{"compound": "amorphous In-Ga-Zn oxide (In:Ga:Zn = 3:1:2)", "system": "Zn atom (bonded to 4 O and 1 H; to 4 O without the defect; 1.70 Å from the defect) at an O vacancy holding two H (charge 0; as two H on metals; the missing O was bonded to 2 In, 1 Ga and 1 Zn; nearest metals In at 2.0 Å, In at 2.2 Å, Ga at 2.3 Å, Zn at 2.8 Å and Ga at 3.3 Å)", "method": "HSE06 on r2SCAN geometries", "remark": "such values missed their lab check; a learned potential made the glass; includes a lasting rearrangement of the glass", "C_Q(⁶⁷Zn) [MHz]": -13.6}
{"compound": "hydrogenated amorphous silicon, with 10% H (modelled as H12Si108)", "system": "reaction Si-H + H2S → Si-SH + H2 of one molecule with one Si-H bond, at one 1.5 Å bond picked for a low transition state, with the attacked Si bonded to 1 H and 3 Si, and the leaving H to 1 Si", "method": "PBE0-D3(BJ) on r2SCAN+rVV10 geometries", "remark": "barely checked against measurements; a learned potential made the glass; other bonds change too; probably about 0.2 eV too low, to judge by coupled cluster on molecules; the highest of 3 saddles; includes the molecule's move from another atom, where it may react more easily; a higher saddle may lie on the way; the gap nearly closes, so one determinant may be unreliable", "activation energy relative to the molecule's lowest-energy state next to the bond [eV]": 1.22}